Formula; Symmetry; Functional; Volume per atom [Å³/atom]
GaCuAc2; Fm-3m, no. 225; PBEsol; 27.5